DFT results

MoSi2, step along [1-10] on the (110) surface, C11b structure, unreconstructed, one layer high, from the vicinal (1 1 -1) surface with terraces 7.8 Å wide, lowest-energy edge termination in PBEsol at midway chemical potentials, whose least coordinated atom is Si with 5 neighbours, with 1 more Si atom per period than the crystal and its terraces would have, for the Si atom with 7 neighbours within 3.13 Å / DFT-PBEsol / z − z$_{bulk}$ (z along the outward normal of the vicinal surface): -0.06 angstrom / average relative bond-length change Δd/d$_{bulk}$: -1.5 %
copper [Fm-3m], close-packed step with a triangular microfacet (type B) between (111) terraces, unreconstructed, one layer high, from the vicinal (331) surface with terraces 5.1 Å wide, for the Cu atom with 7 neighbours within 3.03 Å / DFT-PBEsol / z − z$_{bulk}$ (z along the outward normal of the vicinal surface): -0.13 angstrom / average relative bond-length change Δd/d$_{bulk}$: -1.8 % / mean energy of the filled d states (E$_F$ set to zero): -2.44 eV
Ru [P63/mmc], step along [0001] on the (10-10) surface, unreconstructed, terrace ending in a close pair of planes, one layer high, from the vicinal (6-1-50) surface with terraces 14.8 Å wide, second lowest-energy edge termination in PBEsol, whose least coordinated atom is Ru with 5 neighbours, mean over the Ru atoms with 10 neighbours within 3.15 Å / DFT-PBEsol / z − z$_{bulk}$ (z along the outward normal of the vicinal surface): 0.00 angstrom / average relative bond-length change Δd/d$_{bulk}$: -0.4 % / mean energy of the filled d states (E$_F$ set to zero): -3.01 eV
Ir [Fm-3m], step along [010] on the (100) surface, unreconstructed, one layer high, from the vicinal (701) surface with terraces 13.4 Å wide, for the Ir atom with 11 neighbours within 3.25 Å / DFT-PBEsol / z − z$_{bulk}$ (z along the outward normal of the vicinal surface): 0.03 angstrom / average relative bond-length change Δd/d$_{bulk}$: -0.8 % / mean energy of the filled d states (E$_F$ set to zero): -3.73 eV